First-principles data

formula, space group, system, method, ¹⁴N Fermi contact hyperfine constant [MHz], axial part b of the ¹⁴N hyperfine interaction (A∥ = a_iso + 2b) [MHz], ¹⁴N NQCC [MHz], net spin within the atom's Voronoi cell [electrons]
aluminum nitride (AlN), -, "complex formed by a Ca atom occupying an Al lattice site and a Zr atom occupying an Al lattice site, charge +1, spin 1/2, about C1 symmetry, nucleus: N with 4 Al at 1.85 to 1.91 Å, 2.78 Å from the atom with the most spin", DD-PBE0 on HSE06 geometries, 3.34, 3.09, 0.10, 0.053
wurtzite GaN, P63mc, "P on N's site next to interstitial N, charge 0, spin 1/2, about Cs symmetry, nucleus: N with 4 Ga at 1.91 to 1.96 Å, 3.03 Å from the atom with the most spin, mean of 2 alike", DD-PBE0 on HSE06 geometries, 9.55, 1.23, -1.10, 0.027